First-principles data

According to transition-state theory on HSE06-D3(BJ)//r²SCAN+rVV10, the reaction Ru(EtCp)* + H2 → RuH(EtCp)* + H* (with that H on an atom that held the fragment) on hydroxylated monoclinic ZrO2(-111), with 4.5 bridging OH per nm², carrying the product of O-H* + Ru(EtCp)2 → O-Ru(EtCp)* + EtCpH (1.33 nm² cell, gas at 10 Pa) (remark: not checked against measurements; the precursor's own reaction is doubtful; the product can fall back, so it assumes a further step that takes 1 s) has a log10 of the site-normalised net rate (s⁻¹) at 150 °C, parallel reactions not considered of -12.2, a log10 of the site-normalised net rate (s⁻¹) at 250 °C, parallel reactions not considered of -11.9, a log10 of the site-normalised net rate (s⁻¹) at 350 °C, parallel reactions not considered of -11.7 and a log10 of the site-normalised net rate (s⁻¹) at 450 °C, parallel reactions not considered of -11.5.